Calculated properties

Cu2HgSnTe3S (Cm) by r2SCAN+rVV10 → stiffness coefficient c11 86.8 GPa, stiffness coefficient c12 30.5 GPa, stiffness coefficient c13 48.4 GPa, stiffness coefficient c22 91.0 GPa, stiffness coefficient c23 47.3 GPa, stiffness coefficient c33 74.0 GPa
tetragonal Ba3Er2O5Cl2 (I4/mmm) by r²SCAN → stiffness coefficient c11 147 GPa, stiffness coefficient c12 74.6 GPa, stiffness coefficient c13 37.1 GPa, stiffness coefficient c33 99.4 GPa, stiffness coefficient c44 26.2 GPa, stiffness coefficient c66 63.0 GPa